Ga3AlP4 (space group P-43m), Ti on Ga's site, an ordered alloy
functional: DD-RSH-CAM
nearest-neighbour Ti–P distance, charge state +1: 2.37 Å
off-center displacement of Ti (charge state +1): 0.02 Å
nearest-neighbour Ti–P distance, charge state 0: 2.43 Å
off-center displacement of Ti (charge state 0): 0.01 Å
nearest-neighbour Ti–P distance, charge state -1: 2.47 Å
off-center displacement of Ti (charge state -1): 0.01 Å